DFT results

lead bismuth gold sulfide Pb3BiAuS5 (No. 160) | rev-vdW-DF2 | calculated bandgap energy 0.42 eV
ordered Sn0.5Ge0.5S (No. 11) | HSE06 | calculated smallest direct gap 1.54 eV
tantalum oxytribromide (No. 11) | PBEsol | magnetization M 0.00 Bohr magnetons per atom
LiAgGe2Cl6 (No. 205), (100) face | r2SCAN | ionization energy 7.56 eV
gadolinium tantalum oxide GdTa7O19 (No. 188) | r2SCAN | E_f -3.20 eV atom⁻¹
tantalum chromium germanide TaCrGe (No. 189), (20-21) face | r2SCAN | surface energy 2.00 J/m^2
NaBi3S5 (C2/m) | r2SCAN+rVV10 | ρ 5.98 g/cm3 | E_hull (compound itself excluded from the hull) 6 meV atom⁻¹ | energy of cohesion 3.33 eV atom⁻¹
InPS (No. 198) | r2SCAN | E_f -0.39 eV atom⁻¹
ordered Ba0.5Sr0.5YAlTiO6 (No. 8), (001) face | r2SCAN (remark: may be polar) | surface energy 1.29 J/m^2
WBSe3 (No. 164), (0001) face | r2SCAN+rVV10 | ionization energy 5.12 eV
LiCuSn2TeSe2 (No. 160) | HSE06 | E_f -0.51 eV atom⁻¹
2H-niobium disulfide | r2SCAN+rVV10 | atomic volume 19.5 A^3/atom
yttrium scandium vanadium boride YSc3V2B12 (No. 191), spin-orbit: if heavy | phonons alone in r2SCAN, at 300 K | resistivity due to phonon scattering at 300 K, calculated with the r2SCAN functional and any correction for spin-orbit interaction 22.03 μΩ-cm | electron MFP at 300 K (r²SCAN, incl. SOC correction if any) 10.3 nm
K3NaLuTaO6 (No. 5) | r2SCANh | calculated bandgap energy 5.55 eV
platinum gold telluride PtAuTe2 (No. 160), spin-orbit: if heavy | the Boltzmann equation for a metal (on r2SCAN's electron-phonon coupling, with PBEsol's spin-orbit correction) | resistivity due to phonon scattering at 300 K, calculated with the r2SCAN functional and any correction for spin-orbit interaction 16.69 μΩ-cm | phonon-limited resistivity along the most conductive direction at 300 K 13.83 μΩ-cm | ratio of the largest to the smallest principal resistivity 2.06 | electron MFP at 300 K (r²SCAN, incl. SOC correction if any) 11.2 nm | r2SCAN Drude scattering time τ of electrons at 300 K, including any SOC correction 14.5 fs | 300 K resistivity of 8-nm-wide square nanowires from r2SCAN, corrected for spin-orbit interaction where applicable 31.8 μΩ-cm
magnesium cobalt silicide MgCo6Si6 (No. 191) | r2SCAN | E_f -0.33 eV atom⁻¹